Computed values

Y2Zn15Al2 (R-3m) | r2SCAN meta-GGA | plasma frequency: 4.17 eV | Fermi-surface rms average of vF: 7.57 ×10⁵ m/s | ρ0λ product: 22.7 ×10⁻¹⁶ Ω m² | minimum plasma energy ħω_p: 3.96 eV | largest intraband plasma frequency: 4.55 eV | resistivity–mean free path product along the best axis: 19.8 ×10⁻¹⁶ Ω m²
Zr7Co2Au2 (Imm2) | r2SCAN meta-GGA | reflectance (λ = 450 nm): 51 % | reflectance (λ = 550 nm): 54 % | reflectance (λ = 633 nm): 56 % | reflectance (λ = 650 nm): 58 %
BaNiIr2 (R-3m) | r2SCAN meta-GGA | interband imaginary permittivity ε″ at 3 eV: 9.9 | interband imaginary permittivity ε″ at 5 eV: 7.3
Sc6Al2C (Fm-3m) | r2SCAN meta-GGA | interband imaginary permittivity ε″ at 0.5 eV: 46 | interband imaginary permittivity ε″ at 0.75 eV: 25 | interband imaginary permittivity ε″ at 1 eV: 17 | interband imaginary permittivity ε″ at 1.25 eV: 25 | interband imaginary permittivity ε″ at 1.5 eV: 20 | interband imaginary permittivity ε″ at 2 eV: 15
CH₃NdO₇S (P4₃) | HSE06 hybrid DFT (remark: 4f levels left out) | calculated band gap: 6.43 eV
B2 ScAu | r2SCAN meta-GGA | mean atoms-in-molecules (AIM) charge on Sc: 1.66 e | mean atoms-in-molecules (AIM) charge on Au: -1.66 e
holmium magnesium selenide (Ho₂MgSe₄) (Fd3̄m) | r2SCAN+rVV10 shifted to the HSE06 gap (remark: 4f levels left out) | n(0): 2.40 | ε∞: 5.77 | refractive index n (λ = 589 nm): 2.57 | energy at which direct absorption first reaches 1 per micrometre: 3.03 eV | calculated absorption edge offset above Eg: 0.89 eV | energy at which direct absorption first reaches 10 per micrometre: 3.46 eV
strontium platinum oxide (SrPtO₃) (Cmcm) | r2SCAN meta-GGA | me*: 1.50 mₑ